DFT results

| Formula | Symmetry | Theory | Volume [Å³/atom] |
|---|---|---|---|
| LaMgZn2 | Fm-3m | DFT (PBE) | 22.4 |
| Cu2CdSiSe4 | I-42m | HSEsol | 21.9 |
| Li2SrP4O12 | C2 | hybrid DFT (HSE06) | 14.3 |
| thulium hydroxide | Pc | optB86b-vdW | 9.7 |
| SrCa5Sn3 | P3m1 | DFT (r2SCAN) | 37.0 |
| sodium calcium sulfide (Na2CaS2) | Pbcn | DFT (r2SCAN) | 25.3 |
| cesium rubidium potassium telluride (CsRbKTe3) | Amm2 | DFT (r2SCAN) | 48.7 |
| Ca-Mg-Tl compound CaMgTl2 | Fm-3m | DFT (r2SCAN) | 25.9 |
| Y3Fe4S8 | C2 | DFT (r2SCAN) | 19.4 |
| niobium vanadium sulfide (Nb2VS4) | Cc | r2SCAN+rVV10 | 17.3 |
| gadolinium titanium molybdenum nitride (GdTiMoN4) | C2/m | DFT (r2SCAN) | 11.3 |
| cerium nickel antimonide (CeNi5Sb3) | Cmcm | DFT (r2SCAN) | 17.4 |
| RaS·8H2O | Amm2 | r2SCAN+rVV10 | 8.3 |
| Fe2SiO6 | P42/mnm | r2SCAN+U | 9.3 |
| lithium manganese nitride (LiMnN) | F-43m | DFT (r2SCAN) | 10.0 |
| AgCdF4 | P21/c | DFT (r2SCAN) | 15.0 |